Crystal; Case; Method; Remark; Result
amorphous SiO2 with 4.1 Si-CH3 per nm²; "surface Si atom (bonded to 2 O and C, and to Cl of the adsorbate; 1.9 Å below the adsorbate-free surface's top heavy atom) beside reacted BCl3 (split into CH3BCl2 (with CH3 from the slab, with no bond to the surface) and Cl (on Si)), coverage 0.69 per nm²"; r²SCAN ΔSCF on r²SCAN+rVV10 geometries; "its lab check passed, but had no case like this; one small patch, and a learned potential made the glass; other products may be lower"; "BE(Si 2p3/2) relative to E_vac of the surface prior to adsorption (single-line experimental calibration) 107.52 eV; Si 2p3/2 relative binding energy (substrate line set to zero) -0.57 eV; initial-state contribution to the Si 2p3/2 core-level shift relative to the substrate peak -0.30 eV; Si 2p3/2 final-state shift vs. the substrate line -0.27 eV"
adsorbate-free CoSi2(111) cut to expose an intact Si-Co-Si sandwich layer; "surface Si atom (bonded to 3 Co and 3 Si, and to F of the adsorbate; 0.2 Å below the adsorbate-free surface's top heavy atom; one of 3 alike) beside reacted ClF3 (split into Cl (on Si) and 3 × F (on Si)), adsorbed at a surface density of 0.91 × 10¹⁴ per cm²"; RPBE ΔSCF on r²SCAN+rVV10 geometries; "its lab check passed, but had no case like this; other products may be lower"; "Si 2p3/2 XPS peak position on a Fermi-referenced binding-energy scale calibrated with one measured line 100.27 eV; Si 2p3/2 relative binding energy (substrate line set to zero) 0.78 eV"